r²SCAN+rVV10 run on amorphous B6CN3 (2.279 g/cc) (remark: a learned potential made the glass) finished: specific heat capacity in the harmonic approximation at 500 K = 1.44 J/g·K, specific heat capacity in the harmonic approximation at 600 K = 1.59 J/g·K
r²SCAN+rVV10 run on amorphous Ti88Sc12 oxide (remark: a learned potential made the glass) finished: specific heat capacity in the harmonic approximation at 100 K = 0.238 J/g·K, specific heat capacity in the harmonic approximation at 150 K = 0.393 J/g·K, specific heat capacity in the harmonic approximation at 200 K = 0.517 J/g·K, specific heat capacity in the harmonic approximation at 250 K = 0.611 J/g·K, specific heat capacity in the harmonic approximation at 300 K = 0.680 J/g·K, specific heat capacity in the harmonic approximation at 400 K = 0.769 J/g·K
r²SCAN+rVV10 run on amorphous Si–B–O–N (33.6 at.% Si, 6.9 at.% B, 23.8 at.% O and 35.7 at.% N) (remark: a learned potential made the glass; the cells have voids) finished: specific heat capacity in the harmonic approximation at 500 K = 0.995 J/g·K, specific heat capacity in the harmonic approximation at 600 K = 1.07 J/g·K
r²SCAN+rVV10 run on amorphous Si18B8.3P5.9Zn2.4O65.5 (remark: a learned potential made the glass) finished: specific heat capacity in the harmonic approximation at 100 K = 0.277 J/g·K, specific heat capacity in the harmonic approximation at 150 K = 0.418 J/g·K, specific heat capacity in the harmonic approximation at 200 K = 0.538 J/g·K, specific heat capacity in the harmonic approximation at 250 K = 0.640 J/g·K, specific heat capacity in the harmonic approximation at 300 K = 0.728 J/g·K, specific heat capacity in the harmonic approximation at 400 K = 0.865 J/g·K
r²SCAN+rVV10 run on amorphous La–Al–O–N (25.5 at.% La, 16.3 at.% Al, 49.5 at.% O and 8.7 at.% N) (remark: a learned potential made the glass) finished: specific heat capacity in the harmonic approximation at 100 K = 0.181 J/g·K, specific heat capacity in the harmonic approximation at 150 K = 0.260 J/g·K, specific heat capacity in the harmonic approximation at 200 K = 0.319 J/g·K, specific heat capacity in the harmonic approximation at 250 K = 0.362 J/g·K, specific heat capacity in the harmonic approximation at 300 K = 0.394 J/g·K, specific heat capacity in the harmonic approximation at 400 K = 0.435 J/g·K
r²SCAN+rVV10 run on amorphous Hf–Si–O–N (26.8 at.% Hf, 11 at.% Si, 35.5 at.% O and 26.7 at.% N) (remark: a learned potential made the glass) finished: specific heat capacity in the harmonic approximation at 100 K = 0.118 J/g·K, specific heat capacity in the harmonic approximation at 150 K = 0.175 J/g·K, specific heat capacity in the harmonic approximation at 200 K = 0.223 J/g·K, specific heat capacity in the harmonic approximation at 250 K = 0.260 J/g·K, specific heat capacity in the harmonic approximation at 300 K = 0.290 J/g·K, specific heat capacity in the harmonic approximation at 400 K = 0.330 J/g·K
r²SCAN+rVV10 run on amorphous Y–Sc–Zr–Hf–O–N (26.2 at.% Y, 8.7 at.% Sc, 3.7 at.% Zr, 2.9 at.% Hf, 43.8 at.% O and 14.6 at.% N) (remark: a learned potential made the glass) finished: specific heat capacity in the harmonic approximation at 100 K = 0.182 J/g·K, specific heat capacity in the harmonic approximation at 150 K = 0.280 J/g·K, specific heat capacity in the harmonic approximation at 200 K = 0.353 J/g·K, specific heat capacity in the harmonic approximation at 250 K = 0.404 J/g·K, specific heat capacity in the harmonic approximation at 300 K = 0.439 J/g·K, specific heat capacity in the harmonic approximation at 400 K = 0.482 J/g·K
r²SCAN+rVV10 run on amorphous Si61Bi39 oxide (remark: a learned potential made the glass) finished: specific heat capacity in the harmonic approximation at 100 K = 0.167 J/g·K, specific heat capacity in the harmonic approximation at 150 K = 0.235 J/g·K, specific heat capacity in the harmonic approximation at 200 K = 0.290 J/g·K, specific heat capacity in the harmonic approximation at 250 K = 0.335 J/g·K, specific heat capacity in the harmonic approximation at 300 K = 0.371 J/g·K, specific heat capacity in the harmonic approximation at 400 K = 0.423 J/g·K
r²SCAN+rVV10 run on amorphous Al50Nb50 oxide (remark: a learned potential made the glass) finished: specific heat capacity in the harmonic approximation at 100 K = 0.207 J/g·K, specific heat capacity in the harmonic approximation at 150 K = 0.328 J/g·K, specific heat capacity in the harmonic approximation at 200 K = 0.427 J/g·K, specific heat capacity in the harmonic approximation at 250 K = 0.505 J/g·K, specific heat capacity in the harmonic approximation at 300 K = 0.566 J/g·K, specific heat capacity in the harmonic approximation at 400 K = 0.648 J/g·K
r²SCAN+rVV10 run on amorphous La–Y–Al–O–N (24.4 at.% La, 10.9 at.% Y, 10 at.% Al, 28.5 at.% O and 26.3 at.% N) (remark: a learned potential made the glass) finished: specific heat capacity in the harmonic approximation at 100 K = 0.176 J/g·K, specific heat capacity in the harmonic approximation at 150 K = 0.250 J/g·K, specific heat capacity in the harmonic approximation at 200 K = 0.304 J/g·K, specific heat capacity in the harmonic approximation at 250 K = 0.341 J/g·K, specific heat capacity in the harmonic approximation at 300 K = 0.368 J/g·K, specific heat capacity in the harmonic approximation at 400 K = 0.401 J/g·K
r²SCAN+rVV10 run on amorphous SiC1.381 (2.582 g/cc) (remark: a learned potential made the glass) finished: specific heat capacity in the harmonic approximation at 500 K = 1.05 J/g·K, specific heat capacity in the harmonic approximation at 600 K = 1.12 J/g·K
r²SCAN+rVV10 run on amorphous Si24.5Zn13.2O62.3 (remark: a learned potential made the glass) finished: specific heat capacity in the harmonic approximation at 500 K = 0.798 J/g·K, specific heat capacity in the harmonic approximation at 600 K = 0.842 J/g·K